Calculated properties

| compound | symmetry | case | method | remark | result |
|---|---|---|---|---|---|
| tetragonal SrMg2Ag4 | I4/mmm, #139 | (100) surface, 10.7 Å film | r2SCAN+SOC | doubtful | density of states within about 0.2 eV of the Fermi energy 0.423 states/eV per atom |
| orthorhombic MnCo2Ga8 | Cmmm, #65 | (110) surface, 19.2 Å film | HSE | - | density of states within about 0.2 eV of the Fermi energy 0.307 states/eV per atom; spin polarisation near the Fermi level 16.65 %; maximum local spin moment 3.371 μB |
| monoclinic Sc6GeTe5 | C2/m, #12 | (100) surface, 10.0 Å film | HSE | - | density of states within about 0.2 eV of the Fermi energy 0.377 states/eV per atom |
| trigonal BaRuV2O8 | P-3m1, #164 | (10-10) surface, 14.3 Å film | r2SCAN+D3(BJ)-ATM | - | density of states within about 0.2 eV of the Fermi energy 0.268 states/eV per atom; spin polarisation near the Fermi level 26.12 %; maximum local spin moment 1.403 μB |
| monoclinic HfMoSn2Se8 | C2/m, #12 | free-standing 2D crystal, 2 layers | HSE | not the ground state | density of states within about 0.2 eV of the Fermi energy 0.093 states/eV per atom; spin polarisation near the Fermi level 27.27 %; maximum local spin moment 1.579 μB |
| hexagonal LaRhP | P63/mmc, #194 | (11-20) surface, 4.1 Å film | MS1 | - | density of states within about 0.2 eV of the Fermi energy 1.264 states/eV per atom |
| tetragonal Sc2ZrPd | P4/mmm, #123 | (110) surface, 9.3 Å film | HSE | - | density of states within about 0.2 eV of the Fermi energy 0.676 states/eV per atom |
| tetragonal YRhNiB2C | I-4m2, #119 | (100) surface, 7.2 Å film | GGA-PBEsol | - | density of states within about 0.2 eV of the Fermi energy 0.335 states/eV per atom |
| CoGe2 | - | film with its surfaces parallel to the (100) planes, about 7 Å thick, with Ir for the outermost Co | GGA-PBEsol | - | density of states within about 0.2 eV of the Fermi energy 0.500 states/eV per atom |
| tetragonal YZnNiGe2 | I-4m2, #119 | (100) surface, 4.0 Å film | HSE | doubtful | density of states within about 0.2 eV of the Fermi energy 0.199 states/eV per atom |
| hexagonal Ta2PdAl3 | P63/mmc, #194 | (10-10) surface, 8.9 Å film | r2SCAN+SOC | - | density of states within about 0.2 eV of the Fermi energy 0.647 states/eV per atom |
| tetragonal SrCa2Ga2 | I4/mmm, #139 | - | HSEsol | - | density of states within about 0.2 eV of the Fermi energy 0.626 states/eV per atom |
| cubic UGe3 | Pm-3m, #221 | - | mBEEF | - | density of states within about 0.2 eV of the Fermi energy 0.989 states/eV per atom; average Fermi velocity 3.185 10⁵ m/s |
| La8PdSn2 | - | film with its surfaces parallel to the (001) planes, about 13 Å thick (on the ordered crystal's own axes), with Lu for the outermost La | r²SCAN | - | density of states within about 0.2 eV of the Fermi energy 0.894 states/eV per atom |
| Ta4VMo | - | film with its surfaces parallel to the (110) planes, about 9 Å thick | r²SCAN | - | density of states within about 0.2 eV of the Fermi energy 1.001 states/eV per atom |
| AuAl | P4/nmm | (110) surface, 10.0 Å film | vdW-DF-cx | - | density of states within about 0.2 eV of the Fermi energy 0.241 states/eV per atom |
| Sc3Zn4Al2 | C2/m | (001) surface, 21.8 Å film | GGA-PBEsol | - | density of states within about 0.2 eV of the Fermi energy 0.625 states/eV per atom |
| tetragonal SrRhPdP2 | I-4m2, #119 | (100) surface, 8.3 Å film | HSE | - | density of states within about 0.2 eV of the Fermi energy 0.331 states/eV per atom |
| hexagonal BaMo3Te3 | P63/m, #176 | (0001) surface, 11.4 Å film | GGA-PBEsol | - | density of states within about 0.2 eV of the Fermi energy 0.587 states/eV per atom |
| Fe3B2 | P4/mbm | (101) surface, 6.3 Å film | GGA-PBEsol | - | density of states within about 0.2 eV of the Fermi energy 0.792 states/eV per atom; spin polarisation near the Fermi level -26.98 %; maximum local spin moment 2.321 μB |
| Au6In2Sn | C2/m | - | GGA-PBEsol | - | density of states within about 0.2 eV of the Fermi energy 0.310 states/eV per atom |
| orthorhombic TaNiB | Cmcm, #63 | - | WC | - | density of states within about 0.2 eV of the Fermi energy 0.341 states/eV per atom |
| V2Ir3Zn | P4/mmm | (101) surface, 10.7 Å film | HSEsol | - | density of states within about 0.2 eV of the Fermi energy 0.453 states/eV per atom |
| Ti3Fe2Pd | - | film with its surfaces parallel to the (110) planes, about 8 Å thick (on the ordered crystal's own axes) | HSE | - | density of states within about 0.2 eV of the Fermi energy 0.543 states/eV per atom |
| monoclinic Ir2Rh3 | P21/m, #11 | (010) surface, 7.6 Å film | WC | - | density of states within about 0.2 eV of the Fermi energy 1.727 states/eV per atom |
| tetragonal RuIr5Ga4 | P4/mmm, #123 | (101) surface, 11.2 Å film | HSE | - | density of states within about 0.2 eV of the Fermi energy 0.414 states/eV per atom |
| orthorhombic Ag5Cu4 | Fmm2, #42 | (010) surface, 17.6 Å film | r²SCAN | - | density of states within about 0.2 eV of the Fermi energy 0.250 states/eV per atom |
| cubic RhPtNiGa | F-43m, #216 | (110) surface, 4.2 Å film | N12 | - | density of states within about 0.2 eV of the Fermi energy 1.346 states/eV per atom; spin polarisation near the Fermi level -45.28 %; maximum local spin moment 0.572 μB |
| tetragonal CaMgAu2 | P4/mmm, #123 | (110) surface, 7.2 Å film | HSE | doubtful | density of states within about 0.2 eV of the Fermi energy 0.524 states/eV per atom |
| tetragonal HfTaSi | P4/nmm, #129 | - | HSE | - | density of states within about 0.2 eV of the Fermi energy 0.302 states/eV per atom |
| YRhZn | P-62m | - | GGA-PBEsol | - | density of states within about 0.2 eV of the Fermi energy 0.526 states/eV per atom; isotropic shear modulus μ (Hill approximation) 35.98 GPa; Young's modulus (Voigt–Reuss–Hill average) 97.51 GPa; elastic modulus C11 153.7 GPa; elastic modulus C12 78.82 GPa; elastic modulus C13 102.1 GPa |
| CaScSe2 | - | (100) film, about 8 Å thick ({110} on the underlying cubic axes) | GGA-PBEsol | - | density of states within about 0.2 eV of the Fermi energy 0.423 states/eV per atom |